[r²SCAN+rVV10] Sr3Cu2P2Se (R-3m, rhombohedral): average volume per atom = 22.7 Å³ per atom